{"compound": "Ag3La3Pd", "space_group": "Imm2, orthorhombic", "method": "r2SCAN meta-GGA", "Pd–Ag nearest-neighbor distance [Å]": 2.68, "distance between nearest silver atoms [Å]": 2.85, "La–Pd nearest-neighbor distance [Å]": 2.92, "La–Ag nearest-neighbor distance [Å]": 3.13}
{"compound": "ClF2Na", "space_group": "R-3m, rhombohedral", "method": "r2SCAN meta-GGA", "Cl–F nearest-neighbor distance [Å]": 1.88, "Na–F nearest-neighbor distance [Å]": 2.34}